Crystal	Symmetry	Case	Theory	Shortest nitrogen-silicon distance [Å]	Shortest nitrogen-iridium distance [Å]	Separation of the nitrogen atom from the closest ideal N-neighboring silicon lattice site [Å]
orthorhombic IrSi	Pnma	N_i, most stable position, N coordination: 1 Si + 3 Ir	DFT (r2SCAN)	1.71	2.05	1.25